Calculations on the neutral tungsten vacancy in Ta2NbWS8 (P3m1, #156) (48-atom cell) with HSE (remark: doubtful: the cells may differ in a second way, such as a distortion that only some of them made, so their differences needn't come from the stated change) yield a density of states N(E) averaged over approximately EF ± 0.4 eV of 0.473 states/eV per atom.
With GGA-PBEsol, we obtain for TaMo2 (Fd-3m, #227) a density of states N(E) averaged over approximately EF ± 0.4 eV of 0.970 states/eV per atom, a shear modulus (VRH average) of 56.78 GPa, a Young's modulus E in the Hill approximation of 158.4 GPa, an elastic constant C11 of 305.2 GPa, an elastic constant C12 of 222.6 GPa and an elastic constant C44 of 70.27 GPa.
Calculations on substitutional fluorine on the nitrogen site (site 1 of 2) in Sc10Ge4N3 (I4/mmm, #139) (1 in 6) with optB88-vdW yield a density of states N(E) averaged over approximately EF ± 0.4 eV of 0.724 states/eV per atom.
With optB88-vdW, we obtain for ZrTi2TaN4 (P2/m, #10) a density of states N(E) averaged over approximately EF ± 0.4 eV of 0.416 states/eV per atom.
With r²SCAN, we obtain for NaCaTa2N4 (P2/m, #10) a density of states N(E) averaged over approximately EF ± 0.4 eV of 0.244 states/eV per atom and an enthalpy of mixing ΔH_mix from the R-3m end members CaTaN2 and NaTaN2 of -10.83 meV per atom.
With MS-B86bl, we obtain for the neutral yttrium vacancy in SrCa2YSe4 (P2/m, #10) (32-atom cell) a density of states N(E) averaged over approximately EF ± 0.4 eV of 0.156 states/eV per atom.
With r2SCAN+SOC, we obtain for CaMgIn (I4/mmm, #139) a density of states N(E) averaged over approximately EF ± 0.4 eV of 0.570 states/eV per atom.
With HSE, we obtain for substitutional carbon on the phosphorus site in YCo2P2 (P-3m1, #164) (1 in 12) a density of states N(E) averaged over approximately EF ± 0.4 eV of 0.426 states/eV per atom.
With HSE, we obtain for substitutional aluminum on the nickel site in PdNi2Se2 (C2/m, #12) (1 in 16) a density of states N(E) averaged over approximately EF ± 0.4 eV of 0.467 states/eV per atom.
Calculations on Ti substituting for Si in A15 Mo3Si (Pm-3n) (1 in 8) with GGA-PBEsol yield a density of states N(E) averaged over approximately EF ± 0.4 eV of 0.527 states/eV per atom.
Calculations on a neutral S vacancy (site 1 of 3) in Ag3TeS3 (P21/m) (28-atom cell) with mBEEF yield a density of states N(E) averaged over approximately EF ± 0.4 eV of 0.287 states/eV per atom.
Calculations on the neutral carbon vacancy (next to 5 Ti and 1 V) in Ti5VC3N3 (Pm, #6) (24-atom cell) with r²SCAN yield a density of states N(E) averaged over approximately EF ± 0.4 eV of 0.419 states/eV per atom.